| crystal | system | theory | remark | segregation energy relative to a substitutional site in bulk Ru (negative = favorable segregation) [eV] |
|---|---|---|---|---|
| W at the (11-24)[1-100] symmetric tilt grain boundary in hcp Ru | substituting for Ru 1.8 Å from the boundary plane, one solute atom per 0.65 nm² | DFT-r2SCAN | this method missed its lab check | -0.10 |